With hybrid DFT (HSE06), we obtain for CsMnWBr6 (F-43m) a calculated least direct gap of 1.92 eV.
Calculations on trigonal Ba2CoPtO6 (P-3m1) with DFT (r2SCAN) yield a calculated band gap of 0.0 eV.